Computed values

Calculations on the Si-terminated hexagonal MoSi2(10-11) surface with a layer of adsorbed C atoms (periodic surface cell of 1.07 square nanometres) with rev-vdW-DF2 (remark: not checked against measurements; the surface itself rearranges) yield a mean formation energy per adsorbate at 3.7 per nm², against CH4(g) and H2(g) of 1.83 eV, a mean formation energy per adsorbate at 5.6 per nm², against CH4(g) and H2(g) of 1.83 eV, a mean formation energy per adsorbate at 7.5 per nm², against CH4(g) and H2(g) of 1.99 eV, a mean formation energy per adsorbate at 10.3 per nm², against CH4(g) and H2(g) of 2.19 eV and a mean formation energy per adsorbate at 11.2 per nm², against CH4(g) and H2(g) of 2.23 eV.
Calculations on CHC/Mo(111) (periodic surface cell of 1.2 square nanometres) with r2SCAN+rVV10//rev-vdW-DF2 (remark: the surface itself rearranges; at best metastable in rev-vdW-DF2; a forced packing, past saturation) yield a mean formation energy per adsorbate at 14.1 per nm², against CH4(g) and H2(g) of 3.36 eV.
Calculations on CN/Ru(0001) (periodic surface cell of 1.02 square nanometres) with r2SCAN+rVV10//rev-vdW-DF2 (remark: at best metastable in rev-vdW-DF2) yield an E_f/adsorbate (mean) at 11.8 per nm², gas references CH4, NH3 and H2 of 3.09 eV.
Calculations on the N adatom layer on the Si/Ti-terminated TiSi2(131) slab (Strukturbericht C54, bulk lattice parameters a < b < c) (periodic surface cell of 1.11 square nanometres) with optB88-vdW//rev-vdW-DF2 (remark: not checked against measurements; lies above a mixture of thinner and denser layers in rev-vdW-DF2) yield a mean formation energy per adsorbate at 5.4 per nm², against N2(g) of -1.31 eV.